CH3CH2OH(ads) → CH3CHOH(ads) + H(ads) on Mo(110) at a CO precoverage of 10.7 nm⁻² (1.12 nm² cell) was studied in RPBE//rev-vdW-DF2, where its E_TS relative to the gas-phase reactant equals 2.80 eV.

the reaction Rh(Me-amd)(CO)2* → Rh(CO)2* + Me-amd* on Rh(111) precovered with 10.2 O per nm² (1.57 nm² cell, Me-amd: N,N'-dimethylacetamidinate) was studied in RPBE//rev-vdW-DF2 (remark: DFT didn't follow the whole path), where its E_TS relative to the gas-phase reactant equals 2.16 eV.